First-principles data

C28H26Cu2N6S4 in P-1
functional: r²SCAN+rVV10
C44: 6.3 GPa
C55: 8.1 GPa
C66: 8.4 GPa
C14: -1.7 GPa
C15: 0.9 GPa
C16: 1.6 GPa

AgLa2Ru in P2/m
functional: r2SCAN
C44: 23.7 GPa
C55: 18.2 GPa
C66: 10.5 GPa
C15: -0.1 GPa
C25: 19.4 GPa
C35: 4.8 GPa

BaCaOSb2Sr2 in I4mm
functional: r²SCAN+rVV10
C11: 86.7 GPa
C12: 22.7 GPa
C13: 23.2 GPa
C33: 52.2 GPa
C44: 21.3 GPa
C66: 35.6 GPa

AgAs2PdSr in P4/nmm
functional: r2SCAN
C11: 123 GPa
C12: 53.0 GPa
C13: 64.4 GPa
C33: 123 GPa
C44: 36.5 GPa
C66: 21.6 GPa